Calculated properties

## Al3SbTe3 (Amm2), temperature: 300
Boltzmann equation in PET-MAD, on a structure that the potential relaxed and DFT didn't results
κ-weighted median phonon MFP (MLIP, BTE, 300 K): 49.9 nm
lattice thermal conductivity κ_a at 300 K (Boltzmann transport, ML potential): 11.45 W/mK
κ_ph,b (300 K, MLIP + BTE): 7.07 W/mK
κ_L along c at 300 K (MLIP-BTE): 5.31 W/mK